PBE run on trigonal Al₂Zr₄CN [P3̄m1] finished: electronic DOS in a window of about ±0.4 eV centered on the Fermi energy = 0.377 states/eV per atom
PBEsol run on MnFe3 [P4/mmm] finished: electronic DOS in a window of about ±0.4 eV centered on the Fermi energy = 1.182 states/eV per atom, spin polarisation of the electronic states near the Fermi level = 46.83 %, maximum local spin moment = 2.096 μ_B
r2SCAN run on cubic Sc₃HfN₄ [Pm3̄m] (remark: doubtful) finished: electronic DOS in a window of about ±0.4 eV centered on the Fermi energy = 0.141 states/eV per atom
PBEsol run on TaMoCo4 [F-43m], Au substituting for Co, 1 in 16 finished: electronic DOS in a window of about ±0.4 eV centered on the Fermi energy = 1.511 states/eV per atom